DFT results

According to r2SCAN, Cu1 Ir5 Ti6 [Immm] has a Ti 3d partial density of states at the Fermi level per eV per Ti atom of 1.24, an Ir 5d partial density of states at the Fermi level per eV per Ir atom of 0.39 and a Cu 3d partial density of states at the Fermi level per eV per Cu atom of 0.14.
According to r2SCAN, Cu1 Ir1 Si2 Y1 [I-4m2] has an Y 4d partial density of states at the Fermi level per eV per Y atom of 0.71, an Ir 5d partial density of states at the Fermi level per eV per Ir atom of 0.76, a Cu 3d partial density of states at the Fermi level per eV per Cu atom of 0.19 and a Si 3p partial density of states at the Fermi level per eV per Si atom of 0.34.
According to r2SCAN, Cu1 Ga4 La2 Pd3 [P-4m2] has a La 5d partial density of states at the Fermi level per eV per La atom of 0.99, a La 4f partial density of states at the Fermi level per eV per La atom of 0.094, a Pd 4d partial density of states at the Fermi level per eV per Pd atom of 0.23, a Cu 3d partial density of states at the Fermi level per eV per Cu atom of 0.14, a Ga 4s partial density of states at the Fermi level per eV per Ga atom of 0.053 and a Ga 4p partial density of states at the Fermi level per eV per Ga atom of 0.68.
At the r2SCAN level, Al1 Mn1 Ni6 [P4/mmm] shows a Mn 3d partial density of states at the Fermi level per eV per Mn atom of 0.25, a Ni 3d partial density of states at the Fermi level per eV per Ni atom of 0.48 and an Al 3p partial density of states at the Fermi level per eV per Al atom of 0.17.
At the r2SCAN level, Ga7 In5 [P1] shows an In 5s partial density of states at the Fermi level per eV per In atom of 0.096, an In 5p partial density of states at the Fermi level per eV per In atom of 0.26, a Ga 4s partial density of states at the Fermi level per eV per Ga atom of 0.068 and a Ga 4p partial density of states at the Fermi level per eV per Ga atom of 0.26.
At the r2SCAN level, In2 Sc5 Zr1 [Pbam] shows a Sc 3d partial density of states at the Fermi level per eV per Sc atom of 0.77, a Zr 4d partial density of states at the Fermi level per eV per Zr atom of 0.84, an In 5s partial density of states at the Fermi level per eV per In atom of 0.010 and an In 5p partial density of states at the Fermi level per eV per In atom of 0.25.
According to r2SCAN, Fe2 Ni5 Pt2 [C2/m] has a Fe 3d partial density of states at the Fermi level per eV per Fe atom of 0.63, a Ni 3d partial density of states at the Fermi level per eV per Ni atom of 0.77 and a Pt 5d partial density of states at the Fermi level per eV per Pt atom of 0.36.
According to r2SCAN, In4 Ni1 Rh1 Sc2 [Amm2] has a Sc 3d partial density of states at the Fermi level per eV per Sc atom of 0.87, a Ni 3d partial density of states at the Fermi level per eV per Ni atom of 0.40, a Rh 4d partial density of states at the Fermi level per eV per Rh atom of 0.35, an In 5s partial density of states at the Fermi level per eV per In atom of 0.038 and an In 5p partial density of states at the Fermi level per eV per In atom of 0.35.